{"formula": "Cu1 Nb2 Sn1", "sg": "P4/mmm", "xc": "r2SCAN", "L* value": 76, "color coordinate a*": 0.00, "b*": 0.00, "chroma C*": 0.00}
{"formula": "Sc2MgZn8", "sg": "Immm", "xc": "r2SCAN", "L* value": 83, "color coordinate a*": 3, "b*": 1, "chroma C*": 4}
{"formula": "LaYPTe", "sg": "R3m", "xc": "r²SCAN+rVV10", "L* value": 59, "color coordinate a*": 5, "b*": -3, "chroma C*": 6}
{"formula": "Cr1 Ir1 Mn1 V1", "sg": "F-43m", "xc": "r2SCAN", "L* value": 81, "color coordinate a*": -1, "b*": 1, "chroma C*": 1}